{"compound": "GdB₅C", "space_group": "P4mm", "method": "SCAN", "DOS(EF) [states/eV per atom]": 0.270, "electron spin polarization in an energy window around EF [%]": -15.63, "largest atomic spin magnetic moment [μ_B]": 6.770}
{"compound": "ZrTaNbVC₄", "space_group": "R3m", "method": "r²SCAN+D3(BJ)-ATM+SOC", "DOS(EF) [states/eV per atom]": 0.403}
{"compound": "Li₂PdGa", "space_group": "F4̄3m", "method": "optB88-vdW", "DOS(EF) [states/eV per atom]": 0.368, "average electron speed at the Fermi level [10⁵ m/s]": 8.403}
{"compound": "ordered Sn₀.₅Ge₀.₅", "space_group": "C2/m", "system": "biaxially strained by +2.25% in the (001) plane", "method": "DFT-PBEsol", "DOS(EF) [states/eV per atom]": 0.518, "energy difference ΔE with respect to the unstrained lattice [meV/atom]": 8.257, "mean in-plane stress (negative in compression) [GPa]": 2.413}
{"compound": "NiCuAl", "space_group": "P3m1", "method": "DFT-PBEsol", "DOS(EF) [states/eV per atom]": 0.498, "average electron speed at the Fermi level [10⁵ m/s]": 5.223}
{"compound": "Mn₆AuGaC₂", "space_group": "P4/mmm", "system": "biaxially strained by +1% in the (100) plane", "method": "PW91", "DOS(EF) [states/eV per atom]": 0.652, "electron spin polarization in an energy window around EF [%]": -40.58, "largest atomic spin magnetic moment [μ_B]": 3.136}
{"compound": "Mo₂AlCu", "space_group": "Pmm2", "system": "at p = 8 GPa", "method": "RPBE", "DOS(EF) [states/eV per atom]": 0.655, "average electron speed at the Fermi level [10⁵ m/s]": 3.620}
{"compound": "NiSi", "space_group": "Fm3̄m", "method": "DFT (LDA)", "DOS(EF) [states/eV per atom]": 0.591, "average electron speed at the Fermi level [10⁵ m/s]": 7.991}
{"compound": "Bi₂RuFeO₆", "space_group": "R3", "method": "DFT-PBEsol", "DOS(EF) [states/eV per atom]": 0.553, "largest atomic spin magnetic moment [μ_B]": 3.598}
{"compound": "ordered MnSb₀.₇₅As₀.₂₅", "space_group": "P6̄m2", "method": "DFT (LDA)", "DOS(EF) [states/eV per atom]": 0.539, "electron spin polarization in an energy window around EF [%]": -9.81, "largest atomic spin magnetic moment [μ_B]": 3.623}
{"compound": "TlPb", "space_group": "R-3m", "method": "DFT-PBEsol", "DOS(EF) [states/eV per atom]": 0.455, "average electron speed at the Fermi level [10⁵ m/s]": 11.78, "G_Hill [GPa]": 7.35, "aggregate Young's modulus Y (VRH) [GPa]": 20.70, "c11 [GPa]": 51.84, "c12 [GPa]": 32.81}
{"compound": "CoPd₂Si₆", "space_group": "Immm", "method": "LAK", "DOS(EF) [states/eV per atom]": 0.142}
{"compound": "FeCoNi", "space_group": "I4mm", "system": "at p = 4 GPa", "method": "DFT-PBE", "DOS(EF) [states/eV per atom]": 1.245, "average electron speed at the Fermi level [10⁵ m/s]": 2.433, "electron spin polarization in an energy window around EF [%]": -71.88, "largest atomic spin magnetic moment [μ_B]": 2.570}
{"compound": "CuBiH₄", "space_group": "Cmmm", "system": "at p = 8 GPa", "method": "DFT-PBE", "DOS(EF) [states/eV per atom]": 0.197}
{"compound": "FeCoZnSi", "space_group": "F4̄3m", "system": "at p = 6 GPa", "method": "DFT-r2SCAN", "DOS(EF) [states/eV per atom]": 0.618, "average electron speed at the Fermi level [10⁵ m/s]": 3.116, "electron spin polarization in an energy window around EF [%]": -65.09, "largest atomic spin magnetic moment [μ_B]": 2.752}
{"compound": "BiVSe₄", "space_group": "P6̄m2", "method": "optB88-vdW", "DOS(EF) [states/eV per atom]": 0.444, "electron spin polarization in an energy window around EF [%]": 21.02, "largest atomic spin magnetic moment [μ_B]": 1.220}
{"compound": "CaZrSi₂", "space_group": "Amm2", "method": "DFT-PBEsol", "DOS(EF) [states/eV per atom]": 0.472, "average electron speed at the Fermi level [10⁵ m/s]": 4.104}
{"compound": "Ta₂NbC₃", "space_group": "P3̄m1", "method": "DFT-PBEsol", "DOS(EF) [states/eV per atom]": 0.287}
{"compound": "PtTi₃GeSi₃", "space_group": "Pm", "method": "DFT-r2SCAN", "DOS(EF) [states/eV per atom]": 0.575}
{"compound": "gamma′-TaCo₃", "system": "at p = 5 GPa", "method": "DFT-PBEsol", "remark": "doubtful", "DOS(EF) [states/eV per atom]": 0.852}
{"compound": "PtNiSi", "space_group": "P6₃/mmc", "method": "DFT-PBEsol", "DOS(EF) [states/eV per atom]": 0.547}
{"compound": "B1 TiC", "system": "(111) biaxial strain, ε∥ = +3%, ε⊥ = 0", "method": "DFT-PBE", "DOS(EF) [states/eV per atom]": 0.165, "energy difference ΔE with respect to the unstrained lattice [meV/atom]": 33.05, "mean in-plane stress (negative in compression) [GPa]": 16.25}
{"compound": "MoReTe₄", "space_group": "P6̄m2", "system": "at p = 3 GPa", "method": "rVV10", "remark": "doubtful: the k-mesh, or the interpolation on it, may be too coarse", "DOS(EF) [states/eV per atom]": 0.642}
{"compound": "Zn₂AsI", "space_group": "P6̄m2", "system": "at p = 0.5 GPa", "method": "DFT (LDA)", "DOS(EF) [states/eV per atom]": 0.209, "average electron speed at the Fermi level [10⁵ m/s]": 5.939}
{"compound": "Mn₂FeCo", "space_group": "P4/mmm", "method": "optB88-vdW", "DOS(EF) [states/eV per atom]": 0.830, "average electron speed at the Fermi level [10⁵ m/s]": 2.544, "electron spin polarization in an energy window around EF [%]": 82.58, "largest atomic spin magnetic moment [μ_B]": 2.446}
{"compound": "WPI", "space_group": "P6̄m2", "method": "rev-vdW-DF2", "DOS(EF) [states/eV per atom]": 0.570}
{"compound": "zeta′-Ag₂Ga", "method": "DFT-PBE", "DOS(EF) [states/eV per atom]": 0.288}
{"compound": "ordered TiGa₀.₂₅Al₀.₇₅", "space_group": "Pmmm", "system": "biaxially strained by +1.5% in the (010) plane", "method": "DFT-r2SCAN", "DOS(EF) [states/eV per atom]": 0.777}
{"compound": "ordered HgTe₀.₅S₀.₅", "space_group": "R3̄m", "method": "DFT-PBEsol", "DOS(EF) [states/eV per atom]": 0.542, "average electron speed at the Fermi level [10⁵ m/s]": 7.514}
{"compound": "HfZr3N4", "space_group": "P4/mmm", "method": "DFT-PBE", "DOS(EF) [states/eV per atom]": 0.314}
{"compound": "ZrPbS", "space_group": "P4/nmm", "system": "at 1.5 GPa", "method": "optB88-vdW", "remark": "doubtful", "DOS(EF) [states/eV per atom]": 0.366}
{"compound": "rock-salt HfN", "space_group": "Fm-3m", "method": "r²SCAN+rVV10", "DOS(EF) [states/eV per atom]": 0.295, "average electron speed at the Fermi level [10⁵ m/s]": 11.26}